Hf2CoNi6 in C2/m | PET-OMat-S (machine-learned potential) | formation energy -0.44 eV atom⁻¹
Pb4SnS4Te in No. 160 | PET-OMAD-S (machine-learned potential) | formation energy -0.49 eV atom⁻¹
Hf3Zr2C5 in No. 139 | r2SCAN | formation energy -1.11 eV atom⁻¹
ZnInAsTe in No. 160 | LDA (remark: doubtful: it includes the strain energy of another functional's geometry) | formation energy -0.23 eV atom⁻¹
Cs2U2HfTiTe10 in P2/m | PBEsol | formation energy -0.77 eV atom⁻¹
Sr3Ca4 in I4/mmm | PET-MAD-S 1.6 (machine-learned potential) (remark: doubtful: it relaxed to a cell whose proportions differ from the given one's by over 8%) | formation energy 0.01 eV atom⁻¹
MoPt5 in No. 189 | r2SCAN | formation energy -0.18 eV atom⁻¹
Sc2Ru3In in No. 65 | HSE06 (remark: doubtful: it includes the strain energy of another functional's geometry) | formation energy -0.53 eV atom⁻¹
Lu2SnCl2 in No. 164 | r2SCAN+D3(BJ) | formation energy -1.62 eV atom⁻¹
Ag4TeSe2S3 in No. 12 | PET-OMat-S (machine-learned potential) | formation energy 0.00 eV atom⁻¹
tetragonal Cu2CdGeSe4 | r2SCAN | formation energy -0.42 eV atom⁻¹
Ag6Al in No. 148 | MACE-MPA-0 (machine-learned potential) | formation energy -0.04 eV atom⁻¹